Calculated properties

Au substituting for Nb in amorphous Ni60Nb40 (mean over sites) was studied in RPBE on r2SCAN geometries (remark: the same calculation in r2SCAN missed its lab check; a learned potential made the glass; only 2 sites gave a value; sites were chosen for an easy hop of the host's atom), where its ΔQ relative to Nb self-diffusion (ΔE_m − E_b, vacancy mechanism, E_b > 0 for attraction) equals 0.06 eV.